Calculated properties

DFT (r2SCAN) gives MnFe2O4 (manganese ferrite) (space group Imma) (transition: Curie) an energy of the spin-disordered state relative to the magnetically ordered state of 141 meV per spin, a local magnetic moment size in the magnetically disordered state relative to the ordered state of 101 % and a pressure change on spin disordering of 2.2 GPa.